Relaxed structures from a DFT study of the reaction SnCl3* + H* → SnCl2* + HCl(g) (elimination from an adsorbed fragment; the group's Cl leaves with the other site's H) at the two atoms of one dimer (Ge-SnCl3 and Ge-H) on otherwise H-covered Ge(001)-2×1

They can include metastable forms and reference structures, such as a clean host or a free molecule. Learned potentials proposed many of the starting structures, and made any amorphous part.

A slab (Cl3Ge112H47Sn), relaxed in r2SCAN+rVV10 with the first 64 atoms held:
163
Lattice="16.001 0 0 0 16.001 0 0 0 27.5" pbc="T T F"
H 2 0.829 6
H 6 0.829 6
H 10.001 0.829 6
H 14.001 0.829 6
H 2 3.171 6
H 6 3.171 6
H 10.001 3.171 6
H 14.001 3.171 6
H 2 4.829 6
H 6 4.829 6
H 10.001 4.829 6
H 14.001 4.829 6
H 2 7.171 6
H 6 7.171 6
H 10.001 7.171 6
H 14.001 7.171 6
H 2 8.83 6
H 6 8.83 6
H 10.001 8.83 6
H 14.001 8.83 6
H 2 11.172 6
H 6 11.172 6
H 10.001 11.172 6
H 14.001 11.172 6
H 2 12.83 6
H 6 12.83 6
H 10.001 12.83 6
H 14.001 12.83 6
H 2 15.172 6
H 6 15.172 6
H 10.001 15.172 6
H 14.001 15.172 6
Ge 2 2 7
Ge 6 2 7
Ge 10.001 2 7
Ge 14.001 2 7
Ge 2 6 7
Ge 6 6 7
Ge 10.001 6 7
Ge 14.001 6 7
Ge 2 10.001 7
Ge 6 10.001 7
Ge 10.001 10.001 7
Ge 14.001 10.001 7
Ge 2 14.001 7
Ge 6 14.001 7
Ge 10.001 14.001 7
Ge 14.001 14.001 7
Ge 0 2 8.414
Ge 4 2 8.414
Ge 8.001 2 8.414
Ge 12.001 2 8.414
Ge 0 6 8.414
Ge 4 6 8.414
Ge 8.001 6 8.414
Ge 12.001 6 8.414
Ge 0 10.001 8.414
Ge 4 10.001 8.414
Ge 8.001 10.001 8.414
Ge 12.001 10.001 8.414
Ge 0 14.001 8.414
Ge 4 14.001 8.414
Ge 8.001 14.001 8.414
Ge 12.001 14.001 8.414
Ge 4.031 0 9.824
Ge 7.968 0 9.824
Ge 12.033 0 9.823
Ge 15.971 0 9.822
Ge 4.028 3.999 9.822
Ge 7.966 4.001 9.824
Ge 12.035 3.999 9.819
Ge 15.972 4 9.823
Ge 4.028 8 9.823
Ge 7.966 8.001 9.824
Ge 12.034 8 9.821
Ge 15.973 8.001 9.824
Ge 4.028 12.001 9.822
Ge 7.966 12 9.824
Ge 12.035 12.002 9.819
Ge 15.972 12 9.823
Ge 10.001 0 11.149
Ge 10.003 3.992 11.143
Ge 10.001 8 11.146
Ge 10.003 12.009 11.142
Ge 2.001 0 11.152
Ge 2 4.001 11.154
Ge 2.001 8.001 11.158
Ge 2 11.999 11.154
Ge 5.999 0 11.324
Ge 14.002 0 11.319
Ge 5.994 3.997 11.322
Ge 14.001 3.997 11.318
Ge 5.996 8.001 11.323
Ge 14.002 8 11.319
Ge 5.994 12.004 11.321
Ge 14.001 12.003 11.318
Ge 2.001 2 12.515
Ge 10.001 1.998 12.514
Ge 2.005 5.999 12.521
Ge 10.01 5.995 12.502
Ge 2.006 10.001 12.522
Ge 10.01 10.006 12.502
Ge 2.001 14 12.515
Ge 10.001 14.003 12.514
Ge 5.995 2 12.789
Ge 14.004 1.998 12.783
Ge 5.974 5.999 12.783
Ge 14.007 5.998 12.778
Ge 5.974 10.002 12.784
Ge 14.007 10.002 12.778
Ge 5.996 14.001 12.789
Ge 14.004 14.002 12.783
Ge 8.108 5.956 14.04
Ge 8.108 10.044 14.039
Ge 0.119 2 14.074
Ge 3.878 2.002 14.08
Ge 8.118 1.999 14.073
Ge 11.886 1.996 14.071
Ge 0.116 5.997 14.072
Ge 3.873 6.004 14.102
Ge 11.888 5.985 14.069
Ge 0.117 10.003 14.073
Ge 3.874 9.996 14.103
Ge 11.889 10.016 14.068
Ge 0.119 14 14.074
Ge 3.878 13.997 14.08
Ge 8.118 14.003 14.074
Ge 11.885 14.004 14.071
Ge 8.79 8 15.205
Ge 0.751 0 15.335
Ge 3.246 -0.001 15.338
Ge 8.754 0 15.337
Ge 11.249 -0.001 15.336
Ge 0.749 3.999 15.337
Ge 8.76 3.99 15.345
Ge 11.252 3.992 15.338
Ge 0.736 8 15.33
Ge 11.289 8.001 15.328
Ge 0.749 12.001 15.338
Ge 8.76 12.01 15.344
Ge 11.252 12.008 15.338
Ge 3.245 3.997 15.352
Ge 3.226 8 15.362
Ge 3.245 12.003 15.352
H 0.211 -0.001 16.775
H 3.781 0 16.78
H 8.217 0 16.778
H 11.787 0 16.776
H 0.201 3.998 16.774
H 3.772 3.987 16.794
H 8.223 4.006 16.782
H 11.791 4.004 16.777
H 0.185 8 16.765
H 3.719 8 16.81
H 11.741 8.001 16.796
H 0.201 12.002 16.775
H 3.772 12.015 16.794
H 8.224 11.992 16.782
H 11.79 11.999 16.778
Sn 7.521 8.003 17.492
Cl 6.059 6.16 17.629
Cl 6.053 9.844 17.621
Cl 8.668 8.011 19.527

A slab (Cl2Ge112H46Sn), relaxed in r2SCAN+rVV10 with the first 64 atoms held:
161
Lattice="16.001 0 0 0 16.001 0 0 0 27.5" pbc="T T F"
H 2 0.829 6
H 6 0.829 6
H 10.001 0.829 6
H 14.001 0.829 6
H 2 3.171 6
H 6 3.171 6
H 10.001 3.171 6
H 14.001 3.171 6
H 2 4.829 6
H 6 4.829 6
H 10.001 4.829 6
H 14.001 4.829 6
H 2 7.171 6
H 6 7.171 6
H 10.001 7.171 6
H 14.001 7.171 6
H 2 8.83 6
H 6 8.83 6
H 10.001 8.83 6
H 14.001 8.83 6
H 2 11.172 6
H 6 11.172 6
H 10.001 11.172 6
H 14.001 11.172 6
H 2 12.83 6
H 6 12.83 6
H 10.001 12.83 6
H 14.001 12.83 6
H 2 15.172 6
H 6 15.172 6
H 10.001 15.172 6
H 14.001 15.172 6
Ge 2 2 7
Ge 6 2 7
Ge 10.001 2 7
Ge 14.001 2 7
Ge 2 6 7
Ge 6 6 7
Ge 10.001 6 7
Ge 14.001 6 7
Ge 2 10.001 7
Ge 6 10.001 7
Ge 10.001 10.001 7
Ge 14.001 10.001 7
Ge 2 14.001 7
Ge 6 14.001 7
Ge 10.001 14.001 7
Ge 14.001 14.001 7
Ge 0 2 8.414
Ge 4 2 8.414
Ge 8.001 2 8.414
Ge 12.001 2 8.414
Ge 0 6 8.414
Ge 4 6 8.414
Ge 8.001 6 8.414
Ge 12.001 6 8.414
Ge 0 10.001 8.414
Ge 4 10.001 8.414
Ge 8.001 10.001 8.414
Ge 12.001 10.001 8.414
Ge 0 14.001 8.414
Ge 4 14.001 8.414
Ge 8.001 14.001 8.414
Ge 12.001 14.001 8.414
Ge 4.035 0 9.824
Ge 7.97 0 9.823
Ge 12.034 0 9.819
Ge 15.972 0 9.82
Ge 4.03 4 9.822
Ge 7.968 4 9.822
Ge 12.029 4.001 9.821
Ge 15.963 4.002 9.825
Ge 4.032 8 9.824
Ge 7.975 8.001 9.823
Ge 12.039 8 9.821
Ge 15.967 8.001 9.824
Ge 4.03 12.001 9.822
Ge 7.968 12.001 9.822
Ge 12.029 12 9.822
Ge 15.963 11.999 9.825
Ge 2.002 0 11.148
Ge 10.004 0 11.144
Ge 1.998 3.998 11.147
Ge 10.008 8 11.147
Ge 1.998 12.003 11.147
Ge 9.997 3.998 11.15
Ge 2.001 8.001 11.151
Ge 9.996 12.002 11.151
Ge 6.003 0 11.325
Ge 14.005 0 11.312
Ge 5.999 3.996 11.319
Ge 13.993 4.006 11.325
Ge 6.004 8.001 11.32
Ge 14.004 8 11.326
Ge 5.999 12.006 11.319
Ge 13.993 11.995 11.324
Ge 2.001 2 12.513
Ge 10.007 1.996 12.508
Ge 1.999 5.999 12.515
Ge 10.036 6.006 12.518
Ge 2 10.002 12.515
Ge 10.036 9.993 12.52
Ge 2.001 14.001 12.513
Ge 10.007 14.004 12.508
Ge 6.007 2.001 12.79
Ge 13.999 1.997 12.773
Ge 6.006 6 12.779
Ge 13.967 6.003 12.792
Ge 6.006 10.001 12.779
Ge 13.968 9.998 12.792
Ge 6.007 14 12.79
Ge 13.999 14.004 12.772
Ge 0.113 1.997 14.065
Ge 3.882 1.998 14.074
Ge 8.131 2.001 14.072
Ge 11.891 2.004 14.066
Ge 0.096 5.985 14.053
Ge 3.895 5.962 14.079
Ge 8.111 5.961 14.084
Ge 11.876 6.1 14.131
Ge 11.877 9.901 14.132
Ge 0.096 10.017 14.052
Ge 3.895 10.039 14.08
Ge 8.109 10.041 14.087
Ge 0.112 14.005 14.065
Ge 3.882 14.003 14.075
Ge 8.131 14.002 14.072
Ge 11.891 13.997 14.066
Ge 9.083 8.001 14.992
Ge 3.178 8 15.22
Ge 0.748 0 15.33
Ge 3.244 0 15.336
Ge 8.765 0.001 15.332
Ge 11.261 0 15.327
Ge 0.738 3.997 15.329
Ge 8.806 3.981 15.342
Ge 11.296 4.026 15.31
Ge 0.687 8.001 15.301
Ge 0.738 12.005 15.329
Ge 8.807 12.021 15.342
Ge 11.297 11.976 15.31
Ge 3.231 3.984 15.352
Ge 3.231 12.018 15.353
Ge 11.478 8.001 15.75
H 0.21 -0.001 16.771
H 3.778 0 16.778
H 8.23 0 16.774
H 11.795 0 16.769
H 0.197 4 16.769
H 3.76 3.992 16.794
H 8.258 3.986 16.774
H 11.803 3.984 16.763
H 0.232 8 16.771
H 3.619 8 16.775
H 0.196 12 16.769
H 3.758 12.013 16.795
H 8.26 12.016 16.775
H 11.804 12.019 16.763
Cl 6.227 6.228 17.092
Cl 6.212 9.795 17.09
Sn 5.07 8.007 18.242

A slab (Cl2Ge112H46Sn), relaxed in r2SCAN+rVV10 with the first 64 atoms held:
161
Lattice="16.001 0 0 0 16.001 0 0 0 27.5" pbc="T T F"
H 2 0.829 6
H 6 0.829 6
H 10.001 0.829 6
H 14.001 0.829 6
H 2 3.171 6
H 6 3.171 6
H 10.001 3.171 6
H 14.001 3.171 6
H 2 4.829 6
H 6 4.829 6
H 10.001 4.829 6
H 14.001 4.829 6
H 2 7.171 6
H 6 7.171 6
H 10.001 7.171 6
H 14.001 7.171 6
H 2 8.83 6
H 6 8.83 6
H 10.001 8.83 6
H 14.001 8.83 6
H 2 11.172 6
H 6 11.172 6
H 10.001 11.172 6
H 14.001 11.172 6
H 2 12.83 6
H 6 12.83 6
H 10.001 12.83 6
H 14.001 12.83 6
H 2 15.172 6
H 6 15.172 6
H 10.001 15.172 6
H 14.001 15.172 6
Ge 2 2 7
Ge 6 2 7
Ge 10.001 2 7
Ge 14.001 2 7
Ge 2 6 7
Ge 6 6 7
Ge 10.001 6 7
Ge 14.001 6 7
Ge 2 10.001 7
Ge 6 10.001 7
Ge 10.001 10.001 7
Ge 14.001 10.001 7
Ge 2 14.001 7
Ge 6 14.001 7
Ge 10.001 14.001 7
Ge 14.001 14.001 7
Ge 0 2 8.414
Ge 4 2 8.414
Ge 8.001 2 8.414
Ge 12.001 2 8.414
Ge 0 6 8.414
Ge 4 6 8.414
Ge 8.001 6 8.414
Ge 12.001 6 8.414
Ge 0 10.001 8.414
Ge 4 10.001 8.414
Ge 8.001 10.001 8.414
Ge 12.001 10.001 8.414
Ge 0 14.001 8.414
Ge 4 14.001 8.414
Ge 8.001 14.001 8.414
Ge 12.001 14.001 8.414
Ge 4.033 0 9.824
Ge 7.967 0.001 9.821
Ge 12.033 0 9.821
Ge 15.972 0.001 9.82
Ge 4.027 3.999 9.818
Ge 7.967 4 9.82
Ge 12.034 3.999 9.82
Ge 15.97 4 9.82
Ge 4.031 8.002 9.823
Ge 7.973 8.002 9.825
Ge 12.035 8.002 9.825
Ge 15.969 8.002 9.822
Ge 4.029 12.002 9.82
Ge 7.969 11.998 9.825
Ge 12.03 11.999 9.825
Ge 15.968 12.001 9.822
Ge 2.001 0 11.148
Ge 9.999 0.001 11.143
Ge 1.999 4 11.148
Ge 10.001 3.994 11.141
Ge 2 8.002 11.148
Ge 1.999 12.002 11.148
Ge 10.004 8.006 11.155
Ge 9.999 11.996 11.159
Ge 6.003 -0.001 11.323
Ge 14.005 0.002 11.315
Ge 5.995 3.993 11.312
Ge 14.003 3.999 11.316
Ge 6.003 8.005 11.32
Ge 14.004 8.003 11.324
Ge 5.997 12.007 11.318
Ge 14 12 11.321
Ge 2.001 2 12.51
Ge 10.003 1.999 12.509
Ge 2 6.001 12.51
Ge 10.012 5.997 12.502
Ge 2.001 10.002 12.51
Ge 10.016 9.995 12.542
Ge 2 14.001 12.511
Ge 9.997 14.005 12.506
Ge 6.001 2.001 12.784
Ge 14.004 2.001 12.777
Ge 5.981 5.995 12.765
Ge 14.003 5.996 12.776
Ge 5.99 10.008 12.78
Ge 13.999 10.003 12.788
Ge 6.004 14 12.789
Ge 14.004 14.005 12.774
Ge 8.1 5.954 14.04
Ge 11.884 14.005 14.049
Ge 0.119 2 14.069
Ge 3.882 2 14.07
Ge 8.123 1.997 14.07
Ge 11.887 2 14.067
Ge 0.117 6.001 14.067
Ge 3.877 6.001 14.073
Ge 11.892 6.025 14.068
Ge 0.119 10.003 14.068
Ge 3.877 10.003 14.075
Ge 11.901 9.993 14.114
Ge 8.099 10.053 14.086
Ge 0.117 14.001 14.069
Ge 3.882 14.001 14.071
Ge 8.126 13.998 14.078
Ge 8.886 7.988 15.144
Ge 0.752 0 15.33
Ge 3.248 0 15.331
Ge 8.761 0 15.333
Ge 0.752 4.002 15.329
Ge 3.247 3.999 15.332
Ge 8.772 3.992 15.334
Ge 11.267 4.011 15.316
Ge 0.748 8.002 15.328
Ge 3.244 8.002 15.335
Ge 0.75 12.002 15.332
Ge 3.244 12.004 15.335
Ge 11.286 12.023 15.343
Ge 11.257 15.999 15.323
Ge 8.791 12.022 15.368
Ge 11.38 7.989 15.46
H 0.216 0.001 16.772
H 3.783 0.002 16.773
H 8.227 0.004 16.775
H 0.215 4.002 16.771
H 3.783 4.001 16.774
H 8.226 4.013 16.771
H 11.794 4.009 16.763
H 0.204 8.001 16.768
H 3.782 8 16.775
H 0.21 11.999 16.773
H 3.782 12.004 16.776
H 8.234 12.017 16.799
H 11.852 12.102 16.763
H 11.797 15.995 16.763
Cl 8.319 7.842 17.408
Sn 10.934 7.666 18.175
Cl 10.987 10.025 18.612

A slab (Cl2Ge112H46Sn), relaxed in r2SCAN+rVV10 with the first 64 atoms held:
161
Lattice="16.001 0 0 0 16.001 0 0 0 27.5" pbc="T T F"
H 2 0.829 6
H 6 0.829 6
H 10.001 0.829 6
H 14.001 0.829 6
H 2 3.171 6
H 6 3.171 6
H 10.001 3.171 6
H 14.001 3.171 6
H 2 4.829 6
H 6 4.829 6
H 10.001 4.829 6
H 14.001 4.829 6
H 2 7.171 6
H 6 7.171 6
H 10.001 7.171 6
H 14.001 7.171 6
H 2 8.83 6
H 6 8.83 6
H 10.001 8.83 6
H 14.001 8.83 6
H 2 11.172 6
H 6 11.172 6
H 10.001 11.172 6
H 14.001 11.172 6
H 2 12.83 6
H 6 12.83 6
H 10.001 12.83 6
H 14.001 12.83 6
H 2 15.172 6
H 6 15.172 6
H 10.001 15.172 6
H 14.001 15.172 6
Ge 2 2 7
Ge 6 2 7
Ge 10.001 2 7
Ge 14.001 2 7
Ge 2 6 7
Ge 6 6 7
Ge 10.001 6 7
Ge 14.001 6 7
Ge 2 10.001 7
Ge 6 10.001 7
Ge 10.001 10.001 7
Ge 14.001 10.001 7
Ge 2 14.001 7
Ge 6 14.001 7
Ge 10.001 14.001 7
Ge 14.001 14.001 7
Ge 0 2 8.414
Ge 4 2 8.414
Ge 8.001 2 8.414
Ge 12.001 2 8.414
Ge 0 6 8.414
Ge 4 6 8.414
Ge 8.001 6 8.414
Ge 12.001 6 8.414
Ge 0 10.001 8.414
Ge 4 10.001 8.414
Ge 8.001 10.001 8.414
Ge 12.001 10.001 8.414
Ge 0 14.001 8.414
Ge 4 14.001 8.414
Ge 8.001 14.001 8.414
Ge 12.001 14.001 8.414
Ge 4.03 0 9.822
Ge 7.962 0 9.823
Ge 12.03 0 9.821
Ge 15.972 0 9.821
Ge 4.034 4 9.824
Ge 7.964 4.006 9.831
Ge 12.035 4 9.818
Ge 15.981 3.999 9.818
Ge 4.031 8 9.826
Ge 7.949 8.001 9.825
Ge 12.029 8 9.82
Ge 15.98 8.001 9.821
Ge 4.034 12 9.824
Ge 7.964 11.996 9.83
Ge 12.035 12.001 9.818
Ge 15.981 12.002 9.818
Ge 9.996 0 11.143
Ge 9.991 8.001 11.138
Ge 2 0 11.15
Ge 2.005 4.004 11.153
Ge 10.009 3.997 11.151
Ge 2.003 8.001 11.159
Ge 2.005 11.998 11.153
Ge 10.009 12.004 11.15
Ge 5.994 0 11.324
Ge 14 0 11.314
Ge 5.994 4.01 11.336
Ge 14.008 3.985 11.301
Ge 5.988 8.001 11.343
Ge 14.002 8.001 11.304
Ge 5.994 11.991 11.335
Ge 14.008 12.016 11.301
Ge 2.001 2.001 12.511
Ge 9.994 1.996 12.511
Ge 2.014 6 12.521
Ge 9.951 6.015 12.519
Ge 2.014 10.002 12.521
Ge 9.952 9.987 12.518
Ge 2.001 14 12.511
Ge 9.994 14.005 12.511
Ge 14.032 5.99 12.744
Ge 14.032 10.011 12.744
Ge 5.99 2.001 12.786
Ge 14.006 1.997 12.777
Ge 5.979 6.003 12.816
Ge 5.98 9.998 12.816
Ge 5.99 14 12.787
Ge 14.006 14.004 12.777
Ge 11.929 5.931 14.041
Ge 11.928 10.069 14.041
Ge 0.117 2 14.068
Ge 3.873 2.006 14.081
Ge 8.111 2.002 14.07
Ge 11.885 1.991 14.059
Ge 0.118 5.994 14.06
Ge 3.869 6.01 14.119
Ge 8.09 6.028 14.116
Ge 0.118 10.008 14.06
Ge 3.869 9.991 14.119
Ge 8.091 9.973 14.116
Ge 0.118 14.002 14.068
Ge 3.873 13.995 14.081
Ge 8.111 13.999 14.07
Ge 11.885 14.01 14.059
Ge 11.048 8 14.932
Ge 0.748 0 15.33
Ge 3.244 0 15.333
Ge 8.747 0 15.33
Ge 11.243 0 15.332
Ge 0.743 3.997 15.331
Ge 8.723 4.004 15.34
Ge 11.213 3.973 15.327
Ge 0.714 8.001 15.315
Ge 0.743 12.003 15.331
Ge 8.723 11.997 15.34
Ge 11.213 12.027 15.327
Ge 3.237 3.998 15.356
Ge 3.202 8.001 15.377
Ge 3.238 12.003 15.356
Ge 8.632 8 15.498
H 11.797 4.02 16.749
H 0.137 8 16.741
H 11.798 11.982 16.749
H 0.205 -0.001 16.769
H 3.772 0.001 16.777
H 8.218 -0.001 16.774
H 11.786 0 16.771
H 0.182 3.999 16.763
H 3.747 3.972 16.802
H 8.249 3.965 16.797
H 3.643 8.002 16.837
H 0.183 12 16.763
H 3.748 12.031 16.802
H 8.249 12.034 16.798
Cl 6.009 6.168 17.077
Cl 6.009 9.831 17.078
Sn 7.38 7.999 17.997

A slab (Cl2Ge112H46Sn), relaxed in r2SCAN+rVV10 with the first 64 atoms held:
161
Lattice="16.001 0 0 0 16.001 0 0 0 27.5" pbc="T T F"
H 2 0.829 6
H 6 0.829 6
H 10.001 0.829 6
H 14.001 0.829 6
H 2 3.171 6
H 6 3.171 6
H 10.001 3.171 6
H 14.001 3.171 6
H 2 4.829 6
H 6 4.829 6
H 10.001 4.829 6
H 14.001 4.829 6
H 2 7.171 6
H 6 7.171 6
H 10.001 7.171 6
H 14.001 7.171 6
H 2 8.83 6
H 6 8.83 6
H 10.001 8.83 6
H 14.001 8.83 6
H 2 11.172 6
H 6 11.172 6
H 10.001 11.172 6
H 14.001 11.172 6
H 2 12.83 6
H 6 12.83 6
H 10.001 12.83 6
H 14.001 12.83 6
H 2 15.172 6
H 6 15.172 6
H 10.001 15.172 6
H 14.001 15.172 6
Ge 2 2 7
Ge 6 2 7
Ge 10.001 2 7
Ge 14.001 2 7
Ge 2 6 7
Ge 6 6 7
Ge 10.001 6 7
Ge 14.001 6 7
Ge 2 10.001 7
Ge 6 10.001 7
Ge 10.001 10.001 7
Ge 14.001 10.001 7
Ge 2 14.001 7
Ge 6 14.001 7
Ge 10.001 14.001 7
Ge 14.001 14.001 7
Ge 0 2 8.414
Ge 4 2 8.414
Ge 8.001 2 8.414
Ge 12.001 2 8.414
Ge 0 6 8.414
Ge 4 6 8.414
Ge 8.001 6 8.414
Ge 12.001 6 8.414
Ge 0 10.001 8.414
Ge 4 10.001 8.414
Ge 8.001 10.001 8.414
Ge 12.001 10.001 8.414
Ge 0 14.001 8.414
Ge 4 14.001 8.414
Ge 8.001 14.001 8.414
Ge 12.001 14.001 8.414
Ge 4.029 -0.001 9.821
Ge 7.964 0 9.821
Ge 12.033 0.001 9.821
Ge 15.971 0.001 9.822
Ge 4.027 3.997 9.815
Ge 7.972 4.006 9.829
Ge 12.039 4.001 9.821
Ge 15.975 4 9.82
Ge 4.031 8.002 9.822
Ge 7.957 8.001 9.823
Ge 12.031 8.002 9.823
Ge 15.974 8.001 9.823
Ge 4.033 12.001 9.822
Ge 7.969 11.996 9.829
Ge 12.035 11.998 9.825
Ge 15.977 12.001 9.822
Ge 9.998 0 11.139
Ge 2.001 3.999 11.15
Ge 9.994 8.013 11.144
Ge 10.017 3.999 11.157
Ge 2.001 8.004 11.153
Ge 2.005 11.998 11.153
Ge 10.008 12.004 11.159
Ge 2 15.998 11.15
Ge 14.002 0.001 11.319
Ge 5.989 3.99 11.309
Ge 14.006 3.992 11.316
Ge 5.991 8.009 11.329
Ge 14.001 8.002 11.317
Ge 5.996 11.998 11.326
Ge 14.007 12.009 11.315
Ge 5.995 15.994 11.318
Ge 1.998 1.998 12.511
Ge 9.995 1.993 12.511
Ge 1.999 6 12.51
Ge 9.976 6.025 12.52
Ge 2.011 10.002 12.522
Ge 9.955 9.992 12.539
Ge 2.003 13.999 12.515
Ge 9.997 14.009 12.509
Ge 5.992 1.993 12.775
Ge 14.001 1.999 12.786
Ge 5.97 5.987 12.757
Ge 14.022 5.998 12.77
Ge 5.996 10.009 12.803
Ge 14.024 10.004 12.772
Ge 6 13.999 12.784
Ge 14.004 14.005 12.783
Ge 8.067 6.003 14.046
Ge 0.119 1.997 14.074
Ge 3.879 1.996 14.071
Ge 8.108 1.983 14.064
Ge 11.876 1.992 14.069
Ge 0.125 6 14.076
Ge 3.874 6.003 14.073
Ge 11.922 5.965 14.093
Ge 0.128 10.003 14.078
Ge 3.885 10.001 14.094
Ge 8.085 9.978 14.134
Ge 11.916 10.069 14.075
Ge 0.121 13.998 14.072
Ge 3.883 13.994 14.078
Ge 8.118 13.981 14.068
Ge 11.882 14.004 14.059
Ge 11.002 8.024 15.02
Ge 0.753 3.997 15.334
Ge 3.248 3.999 15.33
Ge 8.705 4.003 15.304
Ge 11.198 3.98 15.332
Ge 0.756 7.999 15.336
Ge 3.252 7.999 15.349
Ge 0.757 12.004 15.341
Ge 0.754 15.998 15.334
Ge 3.249 15.997 15.333
Ge 8.745 15.986 15.327
Ge 11.241 15.995 15.332
Ge 3.254 12 15.354
Ge 8.735 12 15.369
Ge 11.222 12.036 15.353
Ge 8.537 7.943 15.465
H 0.215 -0.002 16.774
H 3.783 0.004 16.775
H 0.215 3.999 16.775
H 3.784 4 16.772
H 8.186 4.012 16.753
H 11.745 4.006 16.768
H 0.206 7.995 16.772
H 3.778 7.983 16.79
H 0.205 12.003 16.776
H 3.785 12.009 16.794
H 11.839 12.041 16.755
H 8.236 12.093 16.809
H 8.21 15.996 16.769
H 11.78 15.997 16.772
Cl 6.426 9.885 17.562
Cl 10.237 9.644 17.852
Sn 8.168 8.256 18.171
